{"formula": "RuAl3", "sg": "I4/mmm", "case": "(114)-oriented surface", "xc": "DFT (r2SCAN)", "work function [eV]": 4.37}
{"formula": "VCoAs", "sg": "F-43m", "xc": "OFR2", "formation energy [eV per atom]": -0.42}